Calculated properties

crystal; symmetry; functional; distance to the next valence band [eV]
hexagonal CaTlP3O9; P-6c2, No. 188; r2SCAN meta-GGA; 0.30
orthorhombic YSrBaSbO6; P222, No. 16; r2SCAN meta-GGA; 0.00
CaMgBe2H8; P-3; r2SCAN meta-GGA; 0.58
NaAc2TaO6; P21/c; r2SCAN meta-GGA; 0.00
tetragonal AgNa2AsS4; I-4, No. 82; r²SCAN+rVV10; 0.75
tetragonal GaCd2LiO4; I-4, No. 82; r2SCAN meta-GGA; 0.04
tetragonal GaK2I5; I4mm, No. 107; r²SCAN+rVV10; 0.24
triclinic SnK2Si6O15; P-1, No. 2; r2SCAN meta-GGA; 0.15